compound  system  functional  remark  result
pristine Ru(0001)  reaction Ru(tmm)(CO)3 → C7H5O3Ru* + H* (by C-H scission; Ru(tmm)(CO)3 = tricarbonyl(trimethylenemethane)ruthenium) at a full inhibitor layer of 3-hexyne (bound by hexyne → C6H9* + ½ H2; 3.2 per nm²), 1.57 nm² cell  r²SCAN+rVV10  the inhibitors move aside, over an unknown barrier  Bader charge of the reacting Ru atom at the transition state 0.00 e; Bader charge of the reacting C atom at the transition state -0.34 e; Bader charge of the reacting H atom at the transition state -0.03 e
a-SiO2 with an OH site density of 4.1 sites/nm²  reaction O-H* + RuO4 → O-RuO3(OH)* at a full inhibitor layer of 2,2,6,6-tetramethyl-3,5-heptanedione (enol) (bound by Hthd + OH* → C11H19O2* + H2O; 1.4 per nm²), less one molecule per cell,, 1.45 nm² cell  r²SCAN+rVV10  one patch of a glass that a learned potential made; the slab has a lower form  Bader charge of the reacting Ru atom at the transition state 2.45 e